First-principles data

At the r2SCAN + T-matrix and Boltzmann transport level, a scandium-on-gallium substitution in rhombohedral indium gallium zinc oxide (space group R3m) (ordered model, neutral, 1e20 defects/cm³) (remark: this method missed its lab check; the real, disordered material conducts heat much less well) shows a mean phonon-defect scattering rate from the mass change alone (1.5 THz) of 0.066 ns⁻¹.